Computed values

The (110) surface of ordered W0.5Mo0.5Si2 in Cmme (3.9 Å thick layer) was studied in PET-OMat-S (machine-learned potential), where its surface energy equals 2.43 J/m2.
Within HSEsol, a neutral Si vacancy (4-fold site) in Ge2SiN4 in R3m (28-atom cell) is found to have a theoretical largest energy gap near the Fermi level of 2.146 eV and a theoretical gap between the highest occupied and lowest unoccupied levels of 0.000 eV.
Within PET-OMat-S (machine-learned potential), ScBa2CAs in P-6m2 is found to have a lowest zone-centre optic mode frequency (negative when imaginary) of 36.30 cm^-1.
Within MACE-MPA-0 (machine-learned potential), B2Nb2SO7 in Cm is found to have a formation energy per atom of -2.25 eV atom⁻¹.